Computed values

Crystal	Symmetry	Case	Theory	Energy relative to the unstrained cell [meV/atom]	Uniaxial stress, positive in tension [GPa]
α-TeO2	P4_12_12	-1.2% [100] uniaxial strain	r²SCAN	0.063	-0.119